| Crystal | Symmetry | Functional | Remark | Enthalpy of formation [eV atom⁻¹] |
|---|---|---|---|---|
| La4YLiS8 | I-4 | PBEsol | - | -2.15 |
| B4AsP3 | #215 | RPA@r2SCAN | - | -0.41 |
| silver aluminium telluride | #115 | LAK | - | -0.40 |
| SrLa2Al2 | #65 | HSE06 | doubtful: it includes the strain energy of another functional's geometry | -0.32 |
| GePb2C2Sn | #119 | r²SCAN | - | 0.96 |
| CaAg2SnSe4 | I-4 | r2SCAN+D3(BJ) | doubtful: it includes the strain energy of another functional's geometry | -0.70 |
| TiRuAl | Cmcm | MACE-MPA-0 (machine-learned potential) | - | -0.57 |
| Au3Li | #123 | HSE06 | - | -0.25 |
| LuInC3N6 | R3c | HSE06 | - | -0.39 |
| In6PAs5 | #115 | r²SCAN | - | -0.39 |
| Cd2SnS3 | P-3m1 | PBEsol | - | -0.51 |
| RhPt5 | #65 | HSE06 | - | 0.00 |
| ordered AlP0.6As0.4 | #160 | r²SCAN | - | -0.69 |
| Zr4C2SbS | #187 | LDA | - | -1.23 |
| ZrTiSe4Br4 | #5 | rVV10 | - | -1.14 |
| In2TiH6 | #12 | LDA | doubtful: it includes the strain energy of another functional's geometry | 0.07 |